[r2SCAN+rVV10] SiO2(101) (α-cristobalite, 4.9 single silanols/nm²), band of the rock of CH3 bonded to Si (mixed with the antisymmetric Si-C stretch of CH3 bonded to Si; the 4th highest in wavenumber of 4 such; one mode per cell) at the reacting site after the step O-H* + SiMe3Cl → O-SiMe2Cl* + CH4, cell area 1.6 nm² (remark: the product may have lower forms): fraction of the band's vibrational character from the assigned motion = 68 %
[ωB97M-V/SMD//B3LYP-D4] formation of SiH3(NH2) and Si(OH)2(OSiH3)2 from H2O and Si(OH)(OSiH3)2(NHSiH3) in aqueous solution, undissociated species, c = 1 mol/L, pure H2O as implicit solvent only (remark: checked against only a few measurements): reaction free energy at 25 °C = -36.1 kJ/mol, ΔE_elec of reaction = -17.5 kJ/mol
[PBEsol on r2SCAN geometries] interstitial Co in amorphous Si3N4, E_F at midgap (remark: not checked against measurements; a learned potential made the glass; the guest binds to a flaw of the glass in some cells; this method may prefer other sites): stable charge state q = 0.00 e
[ωB97M-V//PBE0-D3(BJ)] gas-phase reaction SnCl3(hfac) → SnCl3 + hfac, hfac: hexafluoroacetylacetonato (remark: not checked against measurements): BDE at 298 K = 294.5 kJ/mol, Gibbs free energy change of the reaction at 298 K and 1 bar = 232 kJ/mol, Gibbs free energy change of the reaction at 500 K and 1 bar = 187 kJ/mol, Gibbs free energy change of the reaction at 700 K and 1 bar = 143 kJ/mol
[transition-state theory with Eckart tunneling on PW6B95-D3(BJ)//ωB97X-D3(BJ) (ωB97X-V for some structures)] metathesis reaction MoI4 + Si2H6 → MoHI3 + SiH3SiH2I in the gas phase (remark: not checked against measurements): log10 of the bimolecular rate constant in cm³/(molecule·s) at 100 °C (high-pressure limit) = -22.8, log10 of the bimolecular rate constant in cm³/(molecule·s) at 200 °C (high-pressure limit) = -21.0, log10 of the bimolecular rate constant in cm³/(molecule·s) at 300 °C (high-pressure limit) = -19.8, log10 of the bimolecular rate constant in cm³/(molecule·s) at 400 °C (high-pressure limit) = -18.9
[HSE06 ΔSCF on r2SCAN geometries] tungstenite (WS2) (No. 194), Ta_W, 2H polytype, at the measured lattice, charge -1, atom: W with 6 S at 2.40 to 2.41 Å, 3.2 Å from the defect (remark: such values missed their lab check, which had only other elements): W 4f binding energy shift with respect to the pristine bulk = -0.55 eV
[PBEsol on rescaled r2SCAN geometries] NiSi (No. 62), Cl_i, Cl pushes one Si aside and takes its lattice position, Cl2 atmosphere at 1 bar, barring compound formation (remark: not checked against measurements; the small cell strains the interstitial, raising its energy): base-10 logarithm of the solid solubility of chlorine at 100 °C in atoms per matrix atom = -66.2, base-10 logarithm of the solid solubility of chlorine at 400 °C in atoms per matrix atom = -38.7, base-10 logarithm of the solid solubility of chlorine at 800 °C in atoms per matrix atom = -25.8
[LAK with a full core hole on r2SCAN geometries] amorphous InGaZnO_x (In/Ga/Zn molar ratio 3/1/2), O atom (neighbours Ga at 1.82 Å (which has 4 O), In at 2.11 Å (5 O), Zn at 2.18 Å (4 O), In at 2.22 Å (6 O); 1.58 Å from the defect) at an O vacancy (charge +2; the missing O was bonded to 1 In, 2 Ga and 1 Zn; nearest metals Zn at 2.0 Å, In at 2.1 Å, Ga at 2.2 Å, Ga at 2.3 Å and In at 3.7 Å), convolved with a 1 eV broadening function, energies calibrated on the observed peak of ZnO (remark: such values missed their lab check; a learned potential made the glass; includes a lasting rearrangement of the glass): oxygen K-edge XAS onset (0.25 Mb cross-section threshold) = 531.91 eV, O K-edge XAS centroid (528–548 eV) = 538.85 eV, O K-edge XAS peak position (1st of 3 peaks) = 534.0 eV, energy of the 2nd of 3 maxima in the oxygen K-edge X-ray absorption spectrum = 537.9 eV, position of the 3rd of 3 oxygen K-edge X-ray absorption peaks = 540.0 eV
[DFT-LDA] Pca2_1 Hf0.5Zr0.5O2:(Y,Ga) with 3.12% Y and 3.12% Ga on the cation sublattice and 1.56% charge-compensating V_O on the O sublattice, σ = 0, Hf15Zr15YGaO63 SQS (one configuration), monodomain, direction 1 = longest axis, direction 3 = +P defined from the fluorite structure (remark: not checked against measurements): piezoelectric stress constant e33 = -1.29 C/m2, piezoelectric stress constant e31 = -0.66 C/m2, piezoelectric stress constant e32 = -1.32 C/m2, piezoelectric stress constant e15 = -0.03 C/m2, piezoelectric stress constant e24 = 0.84 C/m2
[harmonic transition-state theory on r2SCAN+rVV10//rev-vdW-DF2] the reaction SiHCl* → SiCl* + H* on Rh(211) (remark: the same calculation in rev-vdW-DF2 missed its lab check on barriers; the slab's lower magnetic state isn't used): decadic logarithm of the forward rate coefficient in s⁻¹ at 200 °C = 12.0, decadic logarithm of the forward rate coefficient in s⁻¹ at 300 °C = 12.1, decadic logarithm of the forward rate coefficient in s⁻¹ at 400 °C = 12.3, base-10 logarithm of the per-site reverse rate constant in s⁻¹ at 300 °C and unit coverages = 0.9
[HSE06 on r2SCAN geometries] non-crystalline In-Ga oxide of metal composition In:Ga = 1:1, Ga atom (bonded to 4 O; 3.60 Å from the defect) at interstitial H (charge -1; as H on metal; nearest metals In at 1.7 Å, In at 2.0 Å, Ga at 3.2 Å, Ga at 3.5 Å and In at 3.5 Å) (remark: such values missed their lab check; a learned potential made the glass; usually not the lowest form at this charge; includes a lasting rearrangement of the glass): quadrupole interaction constant C_Q of the ⁷¹Ga nucleus = 21.3 MHz
[r2SCAN meta-GGA] amorphous InGaZnO_x (In/Ga/Zn molar ratio 2/1/1), In atom (bonded to 5 O; 2.98 Å from the defect) at interstitial H (charge +1; as a hydroxyl; nearest metals In at 2.6 Å, In at 2.8 Å, In at 2.8 Å, In at 3.0 Å and Ga at 3.1 Å) (remark: such values missed their lab check, which had only other elements; a learned potential made the glass): ¹¹⁵In quadrupolar coupling constant C_Q = -193 MHz, quadrupolar asymmetry = 0.38
[ωB97M-V/C-PCM//B3LYP-D4] the aqueous cleavage of the Si-O bond of SiF3-OSO2OH (a cluster model of SiO2 in sulfuric acid) by HF with H3O⁺, 3 further explicit waters, etchant at 1 mol/L, its parts already together, associative path (remark: this method missed its lab check): free energy of activation ΔG_act (25 °C, max. rise from reactants or any prior minimum) = 49.6 kJ/mol, log10 of the Eyring rate constant per bond (s⁻¹) at 25 °C and 1 M preassociated etchant = 4.1
[r2SCAN with HSE06 band edges] ferroelectric NbLiO3 (No. 161), Ge_Nb (remark: this method missed its lab check on levels): zero-phonon transition energy for electron capture by the q = 0 defect = 3.81 eV, structural relaxation energy after a defect of charge 0 captures an electron = 1.20 eV, mean phonon energy of the q → q − 1 electron-capture transition with q = 0 = 59 meV, lower limit of the Huang-Rhys parameter for electron capture at q = 0 = 20.2, classical nonradiative multiphonon (NMP) barrier for electron capture in charge state 0 = 1.43 eV, photoluminescence linewidth at 300 K for recombination of a conduction-band electron with the defect in charge state 0 = 0.69 eV
[r2SCAN+rVV10] HF adsorbed on bare Pt(111), coverage 0.94 per nm², intact: nearest nonbonded approach of adsorbate H to surface Pt = 2.60 Å, largest-magnitude change in F-H bond length on adsorption (signed) = 0.014 Å
[r2SCAN+rVV10] layered hexagonal (held flat) AlN with Mg on 25% of the cation sites and Ta on 12.5% of the cation sites, clamped to the wurtzite phase's (0001) plane at -2% biaxial strain, one quasi-random Al30Mg12Ta6N48 cell (remark: not checked against measurements): relative energy (wurtzite film = 0) = 373.3 meV per formula unit
[optB88-vdW//rev-vdW-DF2] reaction TiCl4(g) + 13/3 Al(CH3)3(g) + 13/2 H2(g) → Al3Ti(s) + 4/3 AlCl3(g) + 13 CH4(g) (remark: this method missed its lab check, putting depositions too far uphill): reaction energy (electronic) = -8.83 eV, Gibbs free energy change at 200 °C for gaseous reactants and products each at 1 bar = -7.94 eV, Gibbs free energy change at 300 °C for gaseous reactants and products each at 1 bar = -7.98 eV, Gibbs free energy change at 400 °C for gaseous reactants and products each at 1 bar = -7.97 eV
[HSE06-D3//r2SCAN+rVV10] RuO4 adsorbed on the clean α-Al2O3(0001) surface, intact molecule, surface coverage 0.73 nm^-2 (remark: not checked against measurements; the gap nearly closes, so it's sensitive to the cell and method): adsorbate binding energy E_b (more negative = stronger binding) = -0.92 eV
[LC-ωPBE-D3(BJ)/SMD//B3LYP-D4] aqueous-phase rupture of the Si–O linkage by the NH2O⁻ ion in a silylated oxide or low-permittivity film modeled as the cluster Si(CH3)3-OSi(OH)3, associative pathway, 3 additional explicit waters, etchant concentration 1 mol/L (remark: this method missed its lab check): free energy of activation ΔG_act (25 °C, max. rise from reactants or any prior minimum) = 96.6 kJ/mol, base-10 logarithm of the per-bond Eyring rate in s⁻¹ at 25 °C and an etchant concentration of 1 mol L⁻¹ = -4.1
[PBEsol on r2SCAN geometries] AlAs (No. 216), coherent twin boundary with (111) as the twin plane, rotation twin, p = 2×10²⁰ cm⁻³ (remark: not checked against measurements): fault energy per unit area = 6.7 mJ/m²
[transition-state theory on rev-vdW-DF2//r2SCAN+rVV10] Cu2O(100) with 5.6 bridging OH per nm² (a model of copper's native oxide), reaction Hacac → acac* + H* (by O-H scission; Hacac = acetylacetone (enol)), 1.43 nm² cell, gas at 10 Pa (remark: this method missed its lab check on sticking probabilities; with estimated vibrations): log10 of the rate constant from the adsorbed state in s⁻¹ at 250 °C = 5.1
[HSE06 hybrid DFT] O vacancy with 2 added H atoms near the amorphous Al2O3/bixbyite In2O3(001) interface, 0.1 angstroms inside the Al2O3 (amorphous) from interface 1 (remark: one site in one model; a nearby site is lower; a lower state of another sort isn't counted; a lower structure may be missing; the passivant doesn't stay bonded at the defect; binding against interstitial H probably comes from the glass's unlike sites, not an attraction; the defect moves or rebonds away from this site; includes a wider rearrangement of the stack; an unsure charge correction; not checked against measurements): binding energy (positive if bound) relative to 2 separate atoms of interstitial H 4.9 Å into the amorphous Al2O3 (Fermi level at mid-gap of bixbyite In2O3) = 0.99 eV
[HSE06 on r2SCAN geometries] amorphous In-Ga-Zn oxide (In:Ga:Zn = 5:1:3), O atom (bonded to 2 In, 1 Ga and 1 Zn; 3.03 Å from the defect) at an O vacancy (charge 0; the missing O was bonded to 2 In, 1 Ga and 1 Zn; nearest metals Ga at 1.7 Å, Zn at 1.7 Å, In at 2.5 Å, In at 3.0 Å and Ga at 3.5 Å) (remark: such values missed their lab check; a learned potential made the glass): electric quadrupole coupling constant C_Q of the O-17 nucleus = 2.00 MHz
[HSE06 on r2SCAN geometries] amorphous InGaZnO_x (In/Ga/Zn molar ratio 4/1/1), O atom (bonded to 2 In and 1 Ga; 1.84 Å from the defect) at an O vacancy holding two H (charge +2; as one H on metal and a hydroxyl; the missing O was bonded to 3 In and 1 Ga; nearest metals In at 2.2 Å, In at 2.2 Å, In at 2.3 Å, Ga at 2.4 Å and In at 3.1 Å) (remark: such values missed their lab check; a learned potential made the glass): electric quadrupole coupling constant C_Q of the O-17 nucleus = 4.19 MHz